Relaxed structures from a DFT study of Sc on Ga's site at the threading mixed (a+c) dislocation in GaN (P63mc)

They can include metastable forms and reference structures, such as a clean host or a free molecule. Learned potentials proposed many of the starting structures, and made any amorphous part.

The defect in the dipole's cell (Ga335N336Sc, charge +1, net moment 1 μB), relaxed in r2SCAN:
672
Lattice="19.2073 -19.3712 2.4399 18.9034 19.3712 -3.2153 0 0 10.3674" pbc="T T T"
N 16.959 11.995 -1.858
N 21.711 9.214 -1.774
N 20.174 11.984 -1.753
N 23.34 11.994 -1.792
N 15.482 14.846 -1.785
N 18.736 14.768 -1.647
N 21.929 14.762 -1.632
Ga 28.041 7.45 -1.512
Ga 13.68 10.164 -1.544
Ga 15.297 7.291 -1.376
Ga 26.45 10.162 -1.374
N 20.636 17.535 -1.426
N 17.46 17.571 -1.434
Ga 16.896 10.118 -1.269
Ga 15.346 12.947 -1.306
Ga 24.911 7.426 -1.203
Ga 23.3 10.158 -1.179
Ga 24.939 12.914 -1.185
Ga 26.616 4.719 -1.129
Ga 18.548 7.351 -1.137
Ga 21.756 7.389 -1.085
Ga 20.116 10.133 -1.145
Ga 18.579 12.898 -1.12
Ga 21.778 12.906 -1.086
Ga 17.16 15.699 -0.991
Ga 20.333 4.614 -0.911
Ga 23.507 4.649 -0.938
Ga 20.367 15.672 -0.932
Ga 28.593 2.091 -0.794
Ga 25.453 1.916 -0.695
Ga 19.09 18.452 -0.707
Ga 35.351 0.983 -0.623
Ga 32.213 1.26 -0.613
Ga 19.139 1.824 -0.623
Ga 22.297 1.867 -0.632
Ga 30.318 -0.505 -0.49
N 32.566 4.781 -0.382
Ga 24.212 -0.887 -0.325
Ga 27.354 -0.804 -0.34
N 7.082 4.641 -0.278
Ga 12.853 0.539 -0.127
Ga 34.172 3.786 -0.119
N 10.356 4.574 -0.108
N 8.862 7.396 -0.06
Ga 26.203 -3.63 0.014
Ga 9.882 0.841 0.032
Ga 6.734 0.912 0.041
Ga 3.572 0.92 0.053
N 10.524 10.208 0.104
N 31.367 -4.363 0.155
N 12.12 7.323 0.226
Ga 16.794 -3.799 0.312
Ga 29.471 -3.546 0.269
Ga 5.445 3.696 0.264
Ga 8.654 3.665 0.334
N 29.552 4.797 0.261
N 13.72 4.405 0.414
N 27.979 7.47 0.428
N 13.726 10.174 0.429
Ga 7.21 6.47 0.455
Ga 11.927 3.577 0.562
Ga 10.428 6.414 0.644
N 15.33 7.281 0.597
N 26.406 10.184 0.57
Ga 31.291 -6.274 0.736
N 12.205 -4.768 0.724
Ga 31.19 4.077 0.704
N 24.89 7.419 0.743
N 16.919 10.122 0.697
N 15.383 12.967 0.664
Ga 15.398 -6.589 0.828
N 26.592 4.691 0.813
N 18.565 7.33 0.826
N 20.117 10.134 0.812
N 23.279 10.167 0.771
N 18.578 12.916 0.84
N 24.897 12.946 0.764
N 10.644 -7.436 0.881
N 17.127 4.503 0.93
Ga 29.606 6.606 0.877
N 21.759 7.375 0.869
Ga 12.082 9.205 0.873
N 21.754 12.928 0.867
N 33.483 -1.665 1.016
N 20.361 4.581 1.048
N 23.521 4.623 1.013
Ga 13.674 6.29 1.025
N 17.148 15.729 0.971
N 20.334 15.705 1.024
Ga 28.017 9.274 1.056
Ga 13.709 12.042 1.085
N 7.552 -7.388 1.234
Ga 13.85 -4.054 1.178
N 28.646 2.013 1.158
Ga 15.281 9.171 1.196
N 19.049 18.494 1.247
Ga 12.277 -6.585 1.33
N 9.228 -4.666 1.267
Ga 33.094 -3.551 1.253
N 35.361 1.027 1.334
N 32.238 1.337 1.325
N 19.166 1.779 1.336
N 22.33 1.834 1.325
N 25.491 1.878 1.264
Ga 26.499 6.536 1.311
Ga 24.878 9.25 1.339
N 30.291 -0.526 1.435
N 16.009 1.635 1.353
Ga 28.192 3.843 1.402
Ga 16.953 6.399 1.408
Ga 18.512 9.198 1.408
Ga 16.941 11.979 1.36
Ga 23.341 11.992 1.441
Ga 15.476 14.797 1.411
Ga 10.692 -9.241 1.495
N 6.163 -4.608 1.496
Ga 23.369 6.481 1.518
Ga 21.717 9.225 1.456
Ga 20.162 11.976 1.473
N 11.202 -1.988 1.566
N 24.236 -0.922 1.629
N 27.362 -0.842 1.61
Ga 15.603 3.51 1.589
Ga 20.189 6.451 1.55
Ga 18.716 14.744 1.57
Ga 21.909 14.746 1.597
N 8.06 -1.851 1.685
N 14.76 -1.371 1.703
N 17.9 -1.059 1.721
N 21.077 -0.965 1.66
Ga 35.146 -0.86 1.75
Ga 18.809 3.652 1.746
Ga 25.131 3.737 1.68
Ga 9.163 -6.507 1.778
Ga 10.831 -3.826 1.848
N 4.9 -1.833 1.761
N 12.832 0.567 1.803
Ga 21.994 3.699 1.769
N 34.142 3.865 1.814
Ga 17.438 17.536 1.79
Ga 20.608 17.513 1.8
N 23.023 -3.711 1.939
Ga 32.111 -0.586 1.886
N 19.868 -3.751 2.016
N 26.221 -3.67 1.973
N 3.598 0.942 2.008
N 6.76 0.939 1.996
N 9.898 0.88 1.984
Ga 23.963 0.952 2.043
Ga 27.147 1.043 1.983
Ga 30.363 1.484 2.026
N 23.072 -14.724 2.124
Ga 7.766 -3.71 2.134
Ga 17.669 0.829 2.104
Ga 20.803 0.91 2.077
Ga 33.855 2.011 2.127
N 19.903 -14.719 2.191
N 21.62 -6.488 2.184
N 24.814 -6.46 2.166
N 16.767 -3.884 2.249
N 29.46 -3.535 2.181
Ga 14.655 0.576 2.249
N 5.471 3.719 2.222
N 21.631 -11.98 2.268
N 24.829 -11.968 2.252
N 23.268 -9.225 2.258
N 26.487 -9.197 2.319
N 28.056 -6.399 2.317
Ga 4.633 -3.692 2.256
Ga 29.031 -1.649 2.349
N 8.687 3.698 2.297
N 16.784 -14.655 2.383
N 18.474 -11.968 2.429
N 20.092 -9.248 2.356
N 18.471 -6.54 2.368
Ga 19.552 -1.885 2.436
Ga 22.71 -1.84 2.379
Ga 25.869 -1.789 2.37
Ga 12.879 -1.4 2.405
Ga 9.703 -1.004 2.386
N 7.232 6.486 2.415
Ga 19.616 -18.449 2.528
Ga 16.392 -2.037 2.53
Ga 3.351 -0.923 2.491
Ga 6.521 -0.931 2.452
N 11.96 3.593 2.521
N 31.062 3.757 2.52
N 16.935 -9.258 2.615
N 10.464 6.429 2.611
Ga 21.479 -15.683 2.725
N 15.333 -11.937 2.748
N 31.352 -6.299 2.725
Ga 21.485 -4.625 2.684
Ga 24.654 -4.585 2.658
Ga 11.563 1.697 2.714
Ga 2.049 1.848 2.735
Ga 8.384 1.818 2.727
Ga 5.214 1.851 2.713
Ga 18.342 -15.672 2.838
Ga 23.235 -7.372 2.84
N 15.338 -6.562 2.767
Ga 27.901 -4.496 2.78
N 29.544 6.538 2.816
N 12.118 9.197 2.846
Ga 20.064 -12.918 2.94
Ga 23.224 -12.907 2.852
Ga 21.696 -10.154 2.935
Ga 24.874 -10.125 2.91
Ga 20.087 -7.412 2.946
Ga 26.44 -7.327 2.896
Ga 18.386 -4.686 2.853
Ga 7.098 4.614 2.943
Ga 32.673 4.682 2.865
Ga 28.083 -10.113 3.037
N 13.785 -9.241 3.006
N 13.724 -3.787 2.998
N 13.735 6.296 3.003
N 27.97 9.243 2.997
Ga 18.552 -10.164 3.115
Ga 29.677 -7.273 3.142
Ga 10.358 4.532 3.104
N 13.729 12.061 3.055
Ga 16.939 -12.884 3.175
N 12.202 -11.896 3.195
Ga 16.968 -7.443 3.23
N 33.132 -3.537 3.231
Ga 8.847 7.377 3.156
N 15.311 9.169 3.168
N 12.214 -6.528 3.27
Ga 15.319 -4.726 3.323
N 28.097 3.744 3.344
N 26.447 6.488 3.254
N 24.852 9.232 3.286
Ga 10.483 10.185 3.314
N 16.962 11.994 3.327
Ga 15.413 -10.145 3.443
N 10.636 -9.207 3.436
Ga 31.435 -4.476 3.45
N 16.979 6.377 3.374
Ga 12.08 7.298 3.436
N 18.527 9.194 3.37
N 21.712 9.214 3.409
N 20.176 11.983 3.431
N 23.341 11.994 3.391
N 15.523 14.84 3.387
N 15.539 3.518 3.528
Ga 29.701 4.747 3.504
N 20.18 6.426 3.507
N 23.337 6.448 3.469
N 18.75 14.766 3.532
Ga 13.83 -12.803 3.59
N 25.067 3.682 3.627
Ga 13.763 4.42 3.65
Ga 13.683 10.159 3.644
N 21.933 14.761 3.551
Ga 13.84 -7.449 3.666
N 9.106 -6.463 3.721
N 35.112 -0.816 3.702
N 18.766 3.62 3.704
N 21.945 3.655 3.723
Ga 28.041 7.449 3.672
N 10.739 -3.741 3.787
N 32.082 -0.571 3.824
Ga 15.298 7.29 3.808
Ga 26.45 10.162 3.81
N 20.639 17.536 3.757
N 17.466 17.574 3.751
Ga 12.265 -10.108 3.865
N 27.083 0.983 3.944
Ga 16.898 10.117 3.916
Ga 15.349 12.943 3.885
Ga 12.353 -4.732 3.969
N 20.749 0.86 4.03
N 23.902 0.898 3.999
N 30.291 1.359 3.965
Ga 18.548 7.35 4.047
Ga 24.911 7.426 3.98
Ga 20.117 10.132 4.039
Ga 23.3 10.158 4.004
Ga 24.94 12.914 3.999
Ga 10.708 -7.419 4.125
N 7.704 -3.66 4.081
N 17.618 0.788 4.053
N 33.844 2.091 4.076
Ga 17.084 4.555 4.144
Ga 26.615 4.719 4.054
Ga 21.756 7.388 4.099
Ga 18.583 12.897 4.064
Ga 21.779 12.906 4.098
N 4.585 -3.652 4.207
Ga 33.47 -1.727 4.226
N 14.617 0.547 4.182
Ga 23.506 4.65 4.245
Ga 17.195 15.701 4.204
N 22.658 -1.891 4.333
N 25.822 -1.843 4.326
N 28.963 -1.743 4.307
N 12.826 -1.329 4.341
N 9.65 -0.953 4.346
Ga 20.333 4.614 4.272
Ga 20.376 15.672 4.253
N 19.5 -1.94 4.391
N 3.302 -0.882 4.446
N 6.467 -0.885 4.408
Ga 28.59 2.092 4.389
N 19.635 -18.421 4.484
Ga 7.576 -7.387 4.474
Ga 9.254 -4.693 4.51
N 16.388 -2.116 4.48
Ga 25.451 1.917 4.488
Ga 19.098 18.455 4.477
N 21.433 -4.665 4.636
N 24.625 -4.62 4.617
Ga 35.343 0.976 4.555
Ga 32.21 1.261 4.569
Ga 15.987 1.714 4.575
Ga 19.138 1.824 4.561
Ga 22.296 1.867 4.551
N 21.495 -15.66 4.678
Ga 6.154 -4.624 4.731
N 27.885 -4.551 4.744
Ga 30.314 -0.507 4.695
N 11.502 1.782 4.673
N 2.001 1.889 4.688
N 5.171 1.89 4.667
N 8.347 1.864 4.684
N 18.343 -15.642 4.787
N 23.232 -12.891 4.806
N 23.214 -7.388 4.794
N 18.308 -4.743 4.798
Ga 11.151 -2.072 4.797
Ga 27.342 -0.799 4.839
N 32.567 4.781 4.801
N 20.055 -12.902 4.889
N 21.681 -10.152 4.886
N 24.878 -10.123 4.868
N 20.041 -7.431 4.894
N 26.442 -7.344 4.86
Ga 8.026 -1.884 4.911
Ga 14.738 -1.283 4.941
Ga 17.882 -0.996 4.943
Ga 21.052 -0.926 4.887
Ga 24.208 -0.887 4.858
N 7.08 4.639 4.905
N 28.105 -10.117 5.003
Ga 4.87 -1.854 4.99
N 16.908 -12.862 5.116
N 18.515 -10.163 5.059
N 29.706 -7.3 5.115
Ga 12.853 0.539 5.057
Ga 34.172 3.784 5.064
N 10.355 4.573 5.075
N 8.859 7.39 5.123
Ga 18.099 -17.506 5.245
N 16.897 -7.472 5.173
Ga 19.856 -3.712 5.249
Ga 22.997 -3.678 5.166
Ga 26.189 -3.633 5.195
Ga 9.882 0.841 5.216
Ga 3.571 0.919 5.237
Ga 6.733 0.912 5.225
N 15.2 -4.811 5.261
N 10.514 10.189 5.286
Ga 19.955 -14.756 5.425
Ga 23.106 -14.751 5.353
N 15.355 -10.161 5.384
Ga 21.619 -6.464 5.417
Ga 24.794 -6.433 5.392
N 31.274 -4.41 5.373
Ga 29.431 -3.529 5.385
Ga 5.444 3.695 5.448
N 29.552 4.799 5.444
N 12.12 7.319 5.41
N 13.761 -12.846 5.53
Ga 21.66 -11.991 5.501
Ga 24.837 -11.978 5.478
Ga 23.273 -9.217 5.488
Ga 26.471 -9.193 5.541
Ga 28.016 -6.379 5.537
Ga 16.793 -3.799 5.496
Ga 8.654 3.665 5.517
Ga 16.859 -14.708 5.623
Ga 20.118 -9.24 5.593
N 13.764 -7.479 5.606
Ga 18.494 -6.512 5.608
N 13.721 4.403 5.598
Ga 7.208 6.467 5.639
N 27.979 7.471 5.612
N 13.729 10.167 5.615
Ga 18.526 -11.988 5.668
Ga 11.927 3.576 5.745
N 12.202 -10.137 5.804
Ga 10.427 6.413 5.828
N 15.331 7.278 5.781
N 26.406 10.184 5.754
Ga 16.984 -9.269 5.856
Ga 31.27 -6.332 5.93
N 12.205 -4.768 5.908
Ga 31.19 4.08 5.887
N 24.89 7.419 5.926
N 16.919 10.122 5.881
N 24.897 12.946 5.947
N 15.378 12.971 5.85
Ga 15.4 -11.974 5.989
Ga 15.397 -6.589 6.011
N 26.591 4.692 5.996
N 18.565 7.33 6.01
N 20.117 10.134 5.995
N 23.279 10.167 5.954
N 18.579 12.916 6.023
N 10.644 -7.436 6.064
N 17.127 4.502 6.114
Ga 29.605 6.607 6.061
N 21.759 7.375 6.053
Ga 12.083 9.201 6.056
N 21.754 12.928 6.051
Ga 13.843 -9.271 6.25
N 33.502 -1.627 6.191
N 20.36 4.581 6.232
N 23.519 4.624 6.196
Ga 13.674 6.289 6.209
Ga 28.017 9.275 6.24
N 17.166 15.728 6.161
N 20.34 15.705 6.208
N 28.644 2.016 6.342
Ga 13.694 12.045 6.267
Ga 12.273 -11.933 6.438
N 7.552 -7.388 6.417
Ga 13.85 -4.054 6.362
N 25.487 1.883 6.446
Ga 15.28 9.17 6.38
N 19.056 18.496 6.43
Ga 12.277 -6.585 6.514
N 9.229 -4.666 6.45
Ga 33.259 -3.495 6.491
N 35.366 1.039 6.514
N 32.24 1.343 6.508
N 16.008 1.635 6.537
N 19.165 1.779 6.52
N 22.328 1.835 6.509
Ga 26.499 6.537 6.494
Ga 24.878 9.251 6.523
Ga 16.938 11.98 6.542
N 30.291 -0.517 6.62
Ga 28.192 3.846 6.585
Ga 16.953 6.398 6.592
Ga 18.512 9.199 6.592
Ga 21.717 9.225 6.64
Ga 23.342 11.991 6.625
Ga 15.486 14.802 6.616
Ga 10.692 -9.241 6.679
N 6.165 -4.608 6.679
N 11.202 -1.988 6.75
Ga 20.189 6.451 6.734
Ga 23.368 6.482 6.702
Ga 20.162 11.975 6.657
N 21.075 -0.965 6.843
N 24.23 -0.92 6.812
N 27.344 -0.826 6.787
Ga 15.602 3.51 6.772
Ga 18.725 14.742 6.759
Ga 21.913 14.745 6.781
N 8.061 -1.851 6.868
N 4.902 -1.832 6.945
N 14.76 -1.371 6.886
N 17.899 -1.059 6.904
Ga 35.166 -0.838 6.938
Ga 18.808 3.652 6.929
Ga 25.13 3.74 6.864
Ga 9.164 -6.507 6.961
Ga 10.831 -3.826 7.032
N 12.832 0.567 6.986
Ga 21.993 3.7 6.952
N 34.142 3.869 6.998
Ga 17.448 17.537 6.976
Ga 20.613 17.513 6.985
N 23.016 -3.71 7.122
Ga 32.114 -0.573 7.073
N 18.05 -17.456 7.198
N 19.866 -3.751 7.2
N 26.201 -3.665 7.156
N 3.599 0.943 7.192
N 6.76 0.939 7.179
N 9.898 0.881 7.168
Ga 23.961 0.954 7.227
Ga 27.141 1.054 7.168
Ga 30.364 1.494 7.21
N 23.071 -14.725 7.307
N 24.811 -6.459 7.35
Ga 7.767 -3.71 7.318
N 29.395 -3.493 7.308
Ga 17.668 0.829 7.287
Ga 20.802 0.91 7.261
Ga 33.857 2.015 7.312
N 19.901 -14.72 7.374
N 24.828 -11.969 7.436
N 23.267 -9.226 7.442
N 21.619 -6.489 7.368
N 16.766 -3.884 7.433
Ga 4.636 -3.692 7.439
Ga 14.655 0.576 7.433
N 5.471 3.72 7.406
N 21.63 -11.981 7.452
N 20.091 -9.248 7.539
N 26.486 -9.197 7.503
N 28.054 -6.391 7.504
Ga 29.002 -1.624 7.515
N 8.687 3.698 7.48
N 16.783 -14.656 7.566
N 18.474 -11.969 7.613
N 18.471 -6.54 7.552
Ga 19.551 -1.885 7.62
Ga 22.706 -1.839 7.563
Ga 25.861 -1.783 7.554
Ga 12.878 -1.4 7.588
Ga 9.704 -1.004 7.57
Ga 6.522 -0.93 7.636
N 7.233 6.488 7.599
Ga 19.613 -18.45 7.711
Ga 16.392 -2.037 7.714
Ga 3.354 -0.923 7.675
N 11.96 3.594 7.705
N 31.061 3.757 7.702
N 16.935 -9.258 7.798
Ga 24.645 -4.585 7.843
N 10.464 6.43 7.795
Ga 21.478 -15.683 7.908
N 15.333 -11.937 7.932
N 31.34 -6.36 7.901
Ga 21.482 -4.625 7.868
Ga 11.562 1.698 7.898
Ga 2.051 1.849 7.918
Ga 8.384 1.819 7.91
Ga 5.215 1.852 7.896
Ga 18.34 -15.675 8.021
Ga 23.223 -12.907 8.036
Ga 23.234 -7.373 8.023
N 15.338 -6.562 7.95
Ga 18.385 -4.687 8.037
Ga 27.876 -4.479 7.952
Ga 32.672 4.682 8.049
N 29.544 6.538 8
N 12.117 9.198 8.029
Ga 20.063 -12.919 8.123
Ga 21.696 -10.154 8.119
Ga 24.873 -10.125 8.094
Ga 20.087 -7.413 8.13
Ga 26.44 -7.325 8.079
Ga 7.099 4.615 8.127
Ga 28.078 -10.121 8.223
N 13.785 -9.241 8.19
N 13.724 -3.787 8.182
N 13.735 6.297 8.187
N 27.97 9.243 8.181
N 13.723 12.066 8.244
Ga 18.552 -10.164 8.298
Ga 29.675 -7.299 8.328
Ga 10.358 4.533 8.288
Ga 8.85 7.381 8.341
Ga 16.939 -12.885 8.359
N 12.202 -11.896 8.379
Ga 16.968 -7.443 8.414
Sc 31.25 -4.318 8.433
N 33.19 -3.497 8.432
N 26.447 6.488 8.438
N 15.309 9.171 8.352
N 12.214 -6.528 8.454
Ga 15.319 -4.726 8.507
N 28.097 3.744 8.527
N 24.852 9.232 8.47
Ga 10.49 10.197 8.5
Ga 15.413 -10.145 8.627
N 10.636 -9.207 8.62
N 16.978 6.378 8.558
Ga 12.079 7.3 8.62
N 18.526 9.194 8.553
N 15.539 3.518 8.711
Ga 29.701 4.747 8.689
N 20.179 6.426 8.691
N 23.337 6.448 8.653
Ga 13.831 -12.803 8.774
Ga 13.84 -7.449 8.849
N 25.068 3.682 8.811
Ga 13.762 4.421 8.833
N 9.106 -6.463 8.905
N 35.132 -0.799 8.889
N 18.766 3.62 8.888
N 21.945 3.655 8.906
Ga 12.265 -10.108 9.048
N 10.739 -3.741 8.97
N 32.092 -0.575 9.008
N 27.087 0.982 9.13
N 30.296 1.361 9.149
Ga 12.353 -4.732 9.152
N 17.619 0.788 9.237
N 20.75 0.86 9.214
N 23.904 0.898 9.183
Ga 10.708 -7.419 9.309
N 7.705 -3.66 9.264
N 33.847 2.093 9.26
Ga 17.084 4.556 9.327
N 4.587 -3.652 9.391
Ga 33.5 -1.714 9.422
N 14.617 0.547 9.366
N 22.661 -1.891 9.518
N 25.83 -1.842 9.511
N 28.975 -1.744 9.483
N 12.826 -1.329 9.525
N 9.65 -0.953 9.53
N 19.501 -1.939 9.575
N 3.305 -0.881 9.629
N 6.468 -0.884 9.592
N 19.637 -18.418 9.667
Ga 7.576 -7.387 9.658
Ga 9.254 -4.693 9.694
N 16.389 -2.115 9.664
N 21.437 -4.664 9.82
N 24.635 -4.618 9.803
Ga 15.987 1.714 9.758
N 21.496 -15.659 9.861
Ga 6.156 -4.624 9.915
N 27.919 -4.542 9.933
N 11.502 1.782 9.857
N 2.003 1.89 9.872
N 5.173 1.891 9.851
N 8.348 1.865 9.867
N 18.345 -15.638 9.97
N 23.233 -12.89 9.99
N 23.216 -7.387 9.978
N 26.446 -7.34 10.043
N 18.31 -4.742 9.982
Ga 11.151 -2.072 9.981
N 20.056 -12.9 10.073
N 21.682 -10.151 10.07
N 24.88 -10.121 10.052
N 20.042 -7.431 10.077
Ga 8.027 -1.884 10.095
Ga 14.738 -1.283 10.124
Ga 17.883 -0.996 10.126
Ga 21.054 -0.926 10.071
N 18.516 -10.162 10.243
N 28.109 -10.111 10.19
Ga 4.871 -1.854 10.174
N 16.909 -12.861 10.3
N 29.72 -7.282 10.306
Ga 18.104 -17.5 10.429
N 16.898 -7.471 10.357
N 15.2 -4.811 10.445
Ga 19.858 -3.712 10.433
Ga 23.002 -3.678 10.351
Ga 23.107 -14.75 10.537
Ga 19.956 -14.754 10.609
N 15.356 -10.161 10.568
Ga 21.621 -6.463 10.6
Ga 24.798 -6.432 10.576
N 13.761 -12.846 10.714
Ga 21.661 -11.99 10.685
Ga 24.838 -11.976 10.662
Ga 23.274 -9.215 10.672
Ga 26.473 -9.191 10.725
Ga 28.022 -6.379 10.719
Ga 16.86 -14.706 10.807
Ga 20.119 -9.24 10.776
N 13.764 -7.479 10.79
Ga 18.494 -6.512 10.792
Ga 18.527 -11.987 10.852
N 12.202 -10.137 10.988
Ga 16.984 -9.269 11.04
Ga 15.4 -11.974 11.173
Ga 13.843 -9.271 11.434
Ga 12.273 -11.933 11.622
N 18.055 -17.451 12.382
